Calculated properties

Hf4NbMoC5N (P1); r2SCAN+SOC; computed energy band gap: 0.00 eV
Hf4TiSSe9 (Cm), free-standing 2D crystal, N = 2 layers; HSEsol; computed energy band gap: 0.86 eV
MoNiB2, (001)-oriented slab, thickness t ≈ 13 Å (ordered-cell indices); HSE12; computed energy band gap: 0.00 eV
Zr3Ti2Ag (P4/mmm), (101) facet, t_film = 11.9 Å; HSE06; computed energy band gap: 0.00 eV
InGa4AsSb4 (R3m); LDA; computed energy band gap: 0.00 eV
Ga3PAs2 (C2), (100) facet, t_film = 5.9 Å; LDA; computed energy band gap: 0.26 eV
MoVS4 (Cm), free-standing 2D crystal, 1-layer; PBEsol+DMFT; computed energy band gap: 0.00 eV
HoCu2In (Fm-3m), (110) surface, 4.6 Å film; PBEsol; computed energy band gap: 0.00 eV